First-principles data

[r2SCAN, for the best-conducting or the mean polarisation] Li2Ca6Sc4O11 [No. 47] (remark: above a zero of ε1 at 0.58 eV that is too damped to count): lowest plasmon energy (best-conducting or mean polarization) = 12.86 eV
[r2SCAN] Os3Al2Ge3 [No. 118]: ΔHf = -0.23 eV/atom
[r2SCAN+D4] CuSbTe3 [No. 160]: ΔHf = 0.00 eV/atom
[HSE06] ZnGaGeN3 [No. 4], temperature: 300: HSE06 BTE lattice thermal conductivity κL in the best-conducting direction at 300 K = 86.17 W m⁻¹ K⁻¹, average isotopically pure lattice thermal conductivity at 300 K (BTE, HSE06) = 88.07 W m⁻¹ K⁻¹, four-phonon scattering fraction for heat-carrying phonons at 300 K (BTE, HSE06) = 3.2 %, mean free path above which phonons carry half of the heat at 300 K (Boltzmann transport, HSE06) = 553.7 nm, 300 K lattice thermal conductivity (LTC) along a from the Peierls–Boltzmann equation using HSE06 = 77.66 W m⁻¹ K⁻¹, b-axis lattice thermal conductivity at 300 K (HSE06, phonon BTE) = 86.17 W m⁻¹ K⁻¹
[HSE06] Sn2IrO6 [No. 136]: V/N = 11.6 Å^3/atom
[HSE06] Cs4HgGa12Sb6P4 [No. 217]: calculated band gap = 1.39 eV
[r2SCAN] Ca2Pd12Cd2BN [P-4m2]: shear modulus G = 46 GPa, E-modulus = 124 GPa
[r2SCAN] Ba2NbO4 [No. 123], spin-orbit: if heavy: 300 K resistivity of 8-nm-wide square nanowires from r2SCAN, corrected for spin-orbit interaction where applicable = 27.4 μΩ cm